First-principles data

We ran AM05 on ordered Ga1.5Al0.5NP in Cm (uniaxially strained by +1.5% along [010]) and found that its energy relative to the unstrained cell is 1.991 meV/atom and its uniaxial stress, positive in tension is 2.639 GPa.
When RbRaF6 in Pm-3 is calculated with PET-MAD-S 1.6 (machine-learned potential), the volume is 15.6 Å³ per atom.
We ran MACE-MPA-0 (machine-learned potential) on InSiO3 in P-31m and found that its bulk modulus is 101 GPa.
When Sc6RuP2 in P-62m is calculated with optB88-vdW, the density of states within about 0.2 eV of the Fermi level is 1.185 states/eV per atom.